Calculations on Sc2InTe (R3m, no. 160) with HSE06 yield a computed band gap Eg of 0.0 eV.
Calculations on Ca3MgAg5La3 (Imm2, no. 44) with PET-OMAD-S (machine-learned potential) yield a bulk modulus K of 44 GPa.
Calculations on Sr2HfSe4 (Pbam, no. 55) with r2SCAN+D3(BJ) (remark: doubtful: it includes the strain energy of another functional's geometry) yield a ΔEf of -2.0 eV/atom.
Calculations on TlGa3Al2As6 (P3m1, no. 156) with GFN1-xTB (tight binding) yield a Hill shear modulus of 22.02 GPa, a Young's modulus E in the Hill approximation of 57.91 GPa, a single-crystal elastic constant C11 of 85.54 GPa, a single-crystal elastic constant C12 of 38.91 GPa, a single-crystal elastic constant C13 of 28.43 GPa and a single-crystal elastic constant C33 of 108.1 GPa.
With r²SCAN, we obtain for ZnCdHgAsI3 (Pm) a hole effective mass mh* harmonically averaged over directions of 0.399 m₀, a max. Γ phonon freq. (computed cell) of 250.5 cm-1 and a ΔE_mix vs. Pm Cd2HgAsI3 and Pm Zn2HgAsI3 of -1.106 meV/atom.
With PBEsol, we obtain for Ag6N2O6SeS (R3) a mean atomic volume of 14 Å3/atom.
With evGW@r2SCAN, we obtain for K5AuBr4 (C2/m) a computed smallest direct gap of 6.535 eV.
Calculations on LiO (P-62m, no. 189) (+1% [1-100] uniaxial strain) with LDA yield an E_strain of 0.344 meV/atom and an axial stress under uniaxial loading (tensile positive) of 1.647 GPa.
With TM, we obtain for Sr3PbTe4 (P4/mmm) a ΔEf of -1.4 eV/atom.
With PBEsol, we obtain for Sc2AuAg3 (P4mm) a mean atomic volume of 18 Å3/atom.
Calculations on TaNiGa (F-43m) (+1% biaxial strain in the (001) plane) with B1WC yield a mean atomic volume of 15 Å3/atom.
With r2SCAN+SOC, we obtain for MgRuIrGa (F-43m, no. 216) a ΔEf of -0.3 eV/atom.
With HSE06, we obtain for ordered AgBTe0.5Se1.5 (C2, no. 5) an average distance d_avg from Se to the 2 nearest atoms of 2.078 Å and an average distance d_avg from Te to the 2 nearest atoms of 2.301 Å.
Calculations on ScAsO4 (Pbcn, no. 60) with PBEsol yield a bulk modulus K of 156 GPa.
Calculations on Ga4In2N2Sb3As (P1, no. 1) with PBEsol yield a ΔEf of -0.1 eV/atom.
With r2SCANh, we obtain for Sr4Zr3PbO12 (Im-3m) (on the lattice of Ba4Zr3PbO12) a computed smallest direct gap of 3.776 eV.